DFT results

| Crystal | Case | Functional | Average dynamical charge of Tb, Born (transverse) [e] | Average dynamical charge of Zr, Born (transverse) [e] | Average dynamical charge of O, Born (transverse) [e] |
|---|---|---|---|---|---|
| P21/c monoclinic phase of ZrO₂ with Tb dopants at 18.8% of cation sites and charge-neutralizing O vacancies at 4.69% of sites | fully relaxed, single Zr₂₆Tb₆O₆₁ SQS | r2SCAN+rVV10 | 3.95 | 5.20 | -2.61 |